DFT results

Q: What does DFT-r2SCAN give for a (102) slab of Rh2ZnGa intermetallic in P4/mmm?
A: The surface energy is 1.87 J/m2.

Q: What does RPA, on RPBE's structures give for a (001) slab of Ta4MoC4 (tantalum molybdenum carbide) in I4/m?
A: The adsorption energy of CO in the RPA is -1.70 eV.

Task: estimate the DFT-r2SCAN result for a neutral Ta vacancy in BiTa3O9 in P21/m (Ta-rich).
Answer: defect formation energy 14.53 eV

Q: What does DFT-r2SCAN give for Hf2In2AlC4 in P63/mmc?
A: The calculated band gap is 0.00 eV.